Task: estimate the PBEsol result for Al5P3Sb2 (space group R3m).
Answer: Debye temperature from elastic constants 385.6 K